Calculated properties

The (100) surface of anatase TiO2 (space group I41/amd) (3.8 Å film) was studied in HSEsol, where its theoretical E_g equals 4.20 eV. Measurements on bulk TiO2 (anatase, I41/amd) find a band gap of 3.2 eV (bulk value).